Computed values

Crystal & System & Method & Remark & Result \\
\hline
substitutional C on an O site with added F near the amorphous HfO2/amorphous InGaZnO4 interface & a-InGaZnO4 side of interface 1, d = 6.1 Å & r²SCAN & one site in one model; one charge is only metastable; includes a wider rearrangement of the stack; an unsure charge correction; the same calculation in HSE06 missed its lab check & transition level above valence band of amorphous InGaZnO4 (+5/+4) 6.07 eV; transition level above valence band of amorphous InGaZnO4 (+5/+3) 3.06 eV \\
Ga substituting for Si near the a-SiO2/a-InGaZnO4 interface & 4-coordinated site (all O) in amorphous SiO2, 1.8 Å away from interface 2 & HSE06 & one site in one model; involves a charge at which the stack's own anions bond to each other; not converged with the cell's size; this method missed its lab check & transition level above valence band of amorphous InGaZnO4 (+1/-1) 0.88 eV; transition level below conduction band of amorphous InGaZnO4 (+1/-1) 1.75 eV; transition level above valence band of amorphous SiO2 (+1/-1) 1.92 eV; transition level below conduction band of amorphous SiO2 (+1/-1) 5.55 eV \\
V_O plus 2 N replacing 2 neighboring O, near the a-Al2O3/a-InGaZnO4 heterointerface & a-InGaZnO4 side of interface 1, d = 2.4 Å & HISS & one site in one model; involves a charge at which two N have bonded as N2 or its anion; a nearby site is lower; a lower state of another sort isn't counted; the defect moves or rebonds away from this site; includes a wider rearrangement of the stack; the same calculation in HSE06 missed its lab check & transition level above valence band of amorphous InGaZnO4 (+5/+4) 2.24 eV \\